Simulation summary

- ordered In0.5Ga0.5TlSe2 in P2/m, no. 10, (110) surface, 13.6 Å thick layer: DFT-PBEsol surface energy γ 0.15 J/m2
- CsCl-type CsI in Pm-3m, (110) surface, 13.2 Å film: DFT-PBE surface energy γ 0.10 J/m2
- ordered Cs0.5Rb0.5 in Pm-3m, no. 221, (110) surface, 20.3 Å thick layer: MS2 (remark: doubtful: it includes the strain energy of another functional's geometry) surface energy γ 0.08 J/m2
- marcasite-type FeSe2 in Pnnm, (100) surface, 7.1 Å film: SCAN (remark: doubtful: it includes the strain energy of another functional's geometry) surface energy γ 1.81 J/m2
- PtPdSi2 in Pmn21, no. 31, (100) surface, 7.1 Å thick layer: DFT-PBEsol (remark: doubtful: it includes the strain energy of another functional's geometry) surface energy γ 1.62 J/m2
- o-HfO2 in Pca21, no. 29, (100) surface, 7.8 Å thick layer: DFT-PBEsol (remark: doubtful: the cells may differ in a second way, such as a distortion that only some of them made, so their differences needn't come from the stated change) surface energy γ 1.53 J/m2
- B2 YIr, (110) surface, 14.3 Å thick layer: DFT-r2SCAN surface energy γ 1.62 J/m2
- orthorhombic LiGaS2, (010) surface, 11.8 Å thick layer: PET-OMAD-S (machine-learned potential) surface energy γ 0.50 J/m2
- B2 SiCo, (110) surface, 5.9 Å thick layer: PET-OMat-S (machine-learned potential) surface energy γ 0.85 J/m2
- LaAuSb2 in P4/nmm, (100) surface, 4.4 Å film: DFT-PBEsol (remark: doubtful: it includes the strain energy of another functional's geometry) surface energy γ 0.96 J/m2
- MgO2 in R-3m, no. 166, (11-20) surface, 4.8 Å thick layer: DFT-PBEsol surface energy γ 1.56 J/m2
- NbAl12 in Im-3, no. 204, (001) surface, 3.8 Å thick layer: DFT (LDA) (remark: doubtful: it includes the strain energy of another functional's geometry) surface energy γ 1.41 J/m2
- ε-Au3In, (100) surface, 7.1 Å thick layer: PET-OMat-S (machine-learned potential) surface energy γ 0.54 J/m2
- zinc-blende CdS in F-43m, (110) surface, 8.3 Å film: PET-OMat-S (machine-learned potential) surface energy γ 0.35 J/m2
- Pb2MgSeTe2 in I4mm, no. 107, (110) surface, 6.3 Å thick layer: DFT-PBE surface energy γ 0.11 J/m2
- Al2CS in R3m, (11-20) surface, 10.4 Å film: DFT-PBE surface energy γ 1.15 J/m2
- ordered ZnS0.5Se0.5 in Cm, no. 8, (010) surface, 3.9 Å thick layer: DFT-PBE (remark: doubtful: it includes the strain energy of another functional's geometry) surface energy γ 0.37 J/m2
- B19 TiAu, (110) surface, 6.1 Å thick layer: EAM (force field) surface energy γ 1.24 J/m2
- LuZrAu4 in C2/m, no. 12, (100) surface, 8.9 Å thick layer: DFT-PBE surface energy γ 1.34 J/m2
- A-Gd2O3, (0001) surface, 6.0 Å thick layer: DFT-PBE surface energy γ 0.71 J/m2
- Li4MgHg2Ge in R3m, no. 160, (11-20) surface, 11.4 Å thick layer: vdW-DF (remark: doubtful: it includes the strain energy of another functional's geometry) surface energy γ 0.77 J/m2
- PdAu in R-3m, no. 166, (11-20) surface, 9.8 Å thick layer: DFT (LDA) surface energy γ 1.82 J/m2
- RuCoGeSi in P21, no. 4, (100) surface, 9.2 Å thick layer: DFT-r2SCAN (remark: doubtful: it includes the strain energy of another functional's geometry) surface energy γ 2.20 J/m2
- ZrS in P63/mmc, no. 194, (10-10) surface, 8.7 Å thick layer: DFT-PBEsol surface energy γ 1.43 J/m2
- AuCuSn8 in C222, (010) surface, 18.3 Å film: SevenNet-l3i5 (machine-learned potential) surface energy γ 0.21 J/m2
- ordered MgCl1.5Br0.5 in P-6m2, no. 187, (11-20) surface, 6.5 Å thick layer: DFT-PBEsol surface energy γ 0.08 J/m2
- SnGeN2 in Ima2, (010) surface, 7.8 Å film: DFT-PBE surface energy γ 0.93 J/m2
- α-MoB, (110) surface, 6.5 Å thick layer: DFT-PBEsol (remark: doubtful: it includes the strain energy of another functional's geometry) surface energy γ 3.13 J/m2
- PtPdSi in P-62m, no. 189, (10-10) surface, 11.1 Å thick layer: DFT-PBEsol surface energy γ 1.85 J/m2
- MnFe5 in C2/m, no. 12, (100) surface, 10.2 Å thick layer: MEAM (force field) surface energy γ 2.29 J/m2
- Mg3STe2 in P-3m1, (11-20) surface, 10.0 Å film: WC (remark: doubtful: it includes the strain energy of another functional's geometry) surface energy γ 0.69 J/m2
- FeTeSe in Pmn21, (100) surface, 9.4 Å film: MS2 (remark: doubtful: it includes the strain energy of another functional's geometry) surface energy γ 1.19 J/m2